Simulation summary

Calculations on InZn3Ca3 (space group C2/m) with DFT (r2SCAN) yield a distance between nearest zinc atoms of 2.55 Å, a distance between the nearest zinc and indium atoms of 2.69 Å and a distance between the nearest calcium and zinc atoms of 3.17 Å. With r2SCAN+rVV10, we obtain for Ag3Te2 (space group P4mm) a distance between the nearest silver and tellurium atoms of 2.80 Å. Calculations on Sn4In7Ba3 (space group C2/m) with DFT (r2SCAN) yield a distance between the nearest indium and tin atoms of 2.99 Å, a distance between the nearest barium and indium atoms of 3.60 Å and a distance between the nearest barium and tin atoms of 3.67 Å. With DFT (r2SCAN), we obtain for Mo14NbZr (space group Cmmm) a distance between nearest molybdenum atoms of 2.68 Å, a distance between the nearest niobium and molybdenum atoms of 2.75 Å and a distance between the nearest zirconium and molybdenum atoms of 2.75 Å. With r2SCAN+rVV10, we obtain for AcMgRbCl6 (space group P-31c) a distance between the nearest magnesium and chlorine atoms of 2.52 Å, a distance between the nearest actinium and chlorine atoms of 2.89 Å and a distance between the nearest rubidium and chlorine atoms of 3.23 Å. With r2SCAN+rVV10, we obtain for RbCrSnTe3 (space group P21/m) a distance between the nearest chromium and tellurium atoms of 2.71 Å, a distance between the nearest tin and tellurium atoms of 2.82 Å and a distance between the nearest rubidium and tellurium atoms of 3.61 Å. With r2SCAN+rVV10, we obtain for Np2AcNa3Te6 (space group C2/m) a distance between the nearest sodium and tellurium atoms of 3.18 Å, a distance between the nearest neptunium and tellurium atoms of 3.18 Å and a distance between the nearest actinium and tellurium atoms of 3.30 Å. With DFT (r2SCAN), we obtain for Mo5N6 (space group P63/mcm) a distance between the nearest molybdenum and nitrogen atoms of 2.10 Å. With DFT (r2SCAN), we obtain for K3DyOs2O9 (space group P-3m1) a distance between the nearest osmium and oxygen atoms of 1.87 Å, a distance between the nearest dysprosium and oxygen atoms of 2.21 Å and a distance between the nearest potassium and oxygen atoms of 2.79 Å. With r2SCAN+rVV10, we obtain for InK2P2S7 (space group C2/m) a distance between the nearest phosphorus and sulfur atoms of 1.98 Å, a distance between the nearest indium and sulfur atoms of 2.56 Å and a distance between the nearest potassium and sulfur atoms of 3.20 Å. With DFT (r2SCAN), we obtain for zirconium diphosphide (space group I4/mcm) a distance between nearest phosphorus atoms of 2.17 Å and a distance between the nearest zirconium and phosphorus atoms of 2.74 Å. With DFT (r2SCAN), we obtain for Sn2In3AgS8 (space group R3m) a distance between the nearest silver and sulfur atoms of 2.52 Å, a distance between the nearest tin and sulfur atoms of 2.55 Å and a distance between the nearest indium and sulfur atoms of 2.63 Å. With DFT (r2SCAN), we obtain for AgCs5F (space group C2/c) a distance between the nearest cesium and fluorine atoms of 2.81 Å and a distance between the nearest cesium and silver atoms of 3.74 Å. Calculations on PdTl2Se2 (space group Pbam) with r2SCAN+rVV10 yield a distance between the nearest palladium and selenium atoms of 2.49 Å and a distance between the nearest thallium and palladium atoms of 2.91 Å. Calculations on ZrTiMn (space group Imma) with DFT (r2SCAN) yield a distance between the nearest titanium and manganese atoms of 2.68 Å and a distance between the nearest zirconium and manganese atoms of 3.11 Å. Calculations on Ga4Cu3Sc2 (space group Cmce) with DFT (r2SCAN) yield a distance between the nearest copper and gallium atoms of 2.43 Å and a distance between the nearest scandium and copper atoms of 2.86 Å. Calculations on monoclinic double perovskite NbInSr2O6 with DFT (r2SCAN) yield a distance between the nearest niobium and oxygen atoms of 1.99 Å, a distance between the nearest indium and oxygen atoms of 2.15 Å and a distance between the nearest strontium and oxygen atoms of 2.52 Å. Calculations on C20H32MnN6O12 (space group P-1) with r2SCAN+rVV10 yield a distance between the nearest hydrogen and oxygen atoms of 0.98 Å, a distance between the nearest nitrogen and hydrogen atoms of 1.05 Å, a distance between the nearest hydrogen and carbon atoms of 1.09 Å, a distance between the nearest carbon and oxygen atoms of 1.24 Å, a distance between the nearest nitrogen and carbon atoms of 1.33 Å and a distance between the nearest manganese and oxygen atoms of 2.15 Å. With DFT (r2SCAN), we obtain for AgCu3Sc2 (space group P4mm) a distance between the nearest scandium and copper atoms of 2.67 Å and a distance between the nearest copper and silver atoms of 2.75 Å. Calculations on OsAg2KCl8 (space group P-1) with r2SCAN+rVV10 yield a distance between the nearest osmium and chlorine atoms of 2.31 Å, a distance between the nearest silver and chlorine atoms of 2.54 Å and a distance between the nearest potassium and chlorine atoms of 3.07 Å. With r2SCAN+U, we obtain for NiLiNa3SeO6 (space group C2) a distance between the nearest selenium and oxygen atoms of 1.82 Å, a distance between the nearest nickel and oxygen atoms of 2.08 Å, a distance between the nearest lithium and oxygen atoms of 2.12 Å and a distance between the nearest sodium and oxygen atoms of 2.26 Å. Calculations on Al4InCuS8 (space group R3m) with DFT (r2SCAN) yield a distance between the nearest copper and sulfur atoms of 2.28 Å, a distance between the nearest aluminum and sulfur atoms of 2.30 Å and a distance between the nearest indium and sulfur atoms of 2.53 Å. Calculations on La2AgZn3Al4 (space group P-4m2) with DFT (r2SCAN) yield a distance between the nearest zinc and aluminum atoms of 2.52 Å, a distance between the nearest silver and aluminum atoms of 2.59 Å and a distance between the nearest lanthanum and zinc atoms of 3.30 Å. Calculations on Ra3NBr3 (space group C2/m) with r2SCAN+rVV10 yield a distance between the nearest radium and nitrogen atoms of 2.46 Å and a distance between the nearest radium and bromine atoms of 3.33 Å. With DFT (r2SCAN), we obtain for La3Pd2Zn2Si4 (space group Immm) a distance between nearest silicon atoms of 2.38 Å, a distance between the nearest zinc and silicon atoms of 2.43 Å, a distance between the nearest palladium and silicon atoms of 2.46 Å, a distance between the nearest lanthanum and palladium atoms of 3.24 Å and a distance between the nearest lanthanum and zinc atoms of 3.24 Å. With r2SCAN+U, we obtain for FeLiGeO4 (space group Imma) a distance between the nearest germanium and oxygen atoms of 1.88 Å, a distance between the nearest lithium and oxygen atoms of 1.93 Å and a distance between the nearest iron and oxygen atoms of 2.02 Å. With DFT (r2SCAN), we obtain for Ni9In2Ga (space group P4/mmm) a distance between the nearest nickel and gallium atoms of 2.48 Å, a distance between nearest nickel atoms of 2.48 Å and a distance between the nearest nickel and indium atoms of 2.59 Å. Calculations on Y4Pt3Cu (space group Pmm2) with DFT (r2SCAN) yield a distance between the nearest platinum and copper atoms of 2.71 Å and a distance between the nearest yttrium and platinum atoms of 2.85 Å. With DFT (r2SCAN), we obtain for Zn4MnSc (space group F-43m) a distance between nearest zinc atoms of 2.53 Å, a distance between the nearest manganese and zinc atoms of 2.97 Å and a distance between the nearest scandium and zinc atoms of 2.97 Å. Calculations on RuBa2TlO6 (space group C2/m) with DFT (r2SCAN) yield a distance between the nearest ruthenium and oxygen atoms of 1.96 Å, a distance between the nearest thallium and oxygen atoms of 2.23 Å and a distance between the nearest barium and oxygen atoms of 2.71 Å. Calculations on Al7Cu2Y2Eu (space group R-3m) with DFT (r2SCAN) yield a distance between the nearest copper and aluminum atoms of 2.54 Å, a distance between nearest aluminum atoms of 2.71 Å, a distance between the nearest europium and copper atoms of 3.19 Å and a distance between the nearest yttrium and aluminum atoms of 3.20 Å. With r2SCAN+rVV10, we obtain for Tl3InNp2S6 (space group C2/m) a distance between the nearest indium and sulfur atoms of 2.66 Å, a distance between the nearest neptunium and sulfur atoms of 2.80 Å and a distance between the nearest thallium and sulfur atoms of 3.19 Å.